Within r2SCAN, tetragonal Au4Nb [I4/mmm] is found to have an interband ε2 (0.5 eV) of 45, an interband ε2 (0.75 eV) of 36, an interband ε2 (1 eV) of 47, an interband ε2 (1.25 eV) of 38, an interband ε2 (1.5 eV) of 28 and an interband ε2 (2 eV) of 14. Within r2SCAN, Ca5Ir2Bi [I4/mcm] is found to have an interband ε2 (3 eV) of 11 and an interband ε2 (5 eV) of 5.5. Within r2SCAN, orthorhombic InPt2Sc6 [Immm] is found to have an interband ε2 (0.5 eV) of 54, an interband ε2 (0.75 eV) of 38, an interband ε2 (1 eV) of 39, an interband ε2 (1.25 eV) of 34, an interband ε2 (1.5 eV) of 27 and an interband ε2 (2 eV) of 16. Within r2SCAN, tetragonal Pt5Pd2Zr [I4/mmm] is found to have an interband ε2 (0.5 eV) of 73, an interband ε2 (0.75 eV) of 71, an interband ε2 (1 eV) of 57, an interband ε2 (1.25 eV) of 57, an interband ε2 (1.5 eV) of 43 and an interband ε2 (2 eV) of 30. tetragonal Ga2PtIrCa [P4/nmm] was studied in r2SCAN, where its interband ε2 (0.5 eV) equals 61, its interband ε2 (0.75 eV) equals 46, its interband ε2 (1 eV) equals 25, its interband ε2 (1.25 eV) equals 25, its interband ε2 (1.5 eV) equals 25 and its interband ε2 (2 eV) equals 21. Within r2SCAN, monoclinic PdIrGe2 [P21/m] is found to have an interband ε2 (0.5 eV) of 37, an interband ε2 (0.75 eV) of 30, an interband ε2 (1 eV) of 23, an interband ε2 (1.25 eV) of 24, an interband ε2 (1.5 eV) of 20 and an interband ε2 (2 eV) of 15. CuSbSe2 [R3m] was studied in r2SCAN+rVV10, where its interband ε2 (3 eV) equals 17 and its interband ε2 (5 eV) equals 6.5. Within r2SCAN, orthorhombic Tl5Th3 [Cmcm] is found to have an interband ε2 (3 eV) of 13 and an interband ε2 (5 eV) of 10. WCr4Pt [F-43m] was studied in r2SCAN, where its interband ε2 (3 eV) equals 22 and its interband ε2 (5 eV) equals 15. Sc2PtGe [P21/m] was studied in r2SCAN, where its interband ε2 (3 eV) equals 11 and its interband ε2 (5 eV) equals 11. Within r2SCAN, cubic PtRhFe4 [F-43m] is found to have an interband ε2 (0.5 eV) of 54, an interband ε2 (0.75 eV) of 28, an interband ε2 (1 eV) of 30, an interband ε2 (1.25 eV) of 27, an interband ε2 (1.5 eV) of 28 and an interband ε2 (2 eV) of 26. Within r2SCAN, CuAu4Al3 [I4/mmm] is found to have an interband ε2 (3 eV) of 9.0 and an interband ε2 (5 eV) of 3.3. Within r2SCAN, orthorhombic Cu2PtCa2 [Immm] is found to have an interband ε2 (0.5 eV) of 39, an interband ε2 (0.75 eV) of 25, an interband ε2 (1 eV) of 13, an interband ε2 (1.25 eV) of 15, an interband ε2 (1.5 eV) of 14 and an interband ε2 (2 eV) of 8.4. Within r2SCAN, VFe4Au [F-43m] is found to have an interband ε2 (0.5 eV) of 22, an interband ε2 (0.75 eV) of 65, an interband ε2 (1 eV) of 64, an interband ε2 (1.25 eV) of 39, an interband ε2 (1.5 eV) of 35 and an interband ε2 (2 eV) of 23. Within r2SCAN, orthorhombic Au2RuLa3 [Cmmm] is found to have an interband ε2 (3 eV) of 11 and an interband ε2 (5 eV) of 8.6. Within r2SCAN, Y8Ru3Pt2 [Cmmm] is found to have an interband ε2 (3 eV) of 8.7 and an interband ε2 (5 eV) of 8.5.